r2SCAN+D3(BJ) run on W2V2S5Se3 (space group P3m1) finished: formation energy from the elements = -0.9 eV/atom